Computed values

Compound, Case, Method, Remark, Result
MoO(NH)Cl on Mo/N-terminated β-Mo2N(001), -, r²SCAN+rVV10//rev-vdW-DF2, the same calculation in rev-vdW-DF2 missed its lab check, "formation energy (against Mo(s), HCl(g), NH3(g), H2O(g) and H2(g)) -3.04 eV"
H* on Ru(0001) with 12.6 pre-adsorbed O* per nm², in-plane cell area 1.59 nm², RPBE//rev-vdW-DF2, the same calculation in rev-vdW-DF2 missed its lab check on clean surfaces, formation energy (against H2(g)) 0.06 eV
SiH3SiH on Si-terminated TaSi2(10-12), -, r²SCAN+rVV10//rev-vdW-DF2, the same calculation in rev-vdW-DF2 missed its lab check, formation energy (against SiH4(g) and H2(g)) -1.47 eV
CH3C(O)CC(CH3)O adsorbed on Mo(110), -, rev-vdW-DF2, this method missed its lab check, "formation energy (against CH4(g), H2O(g) and H2(g)) 2.39 eV"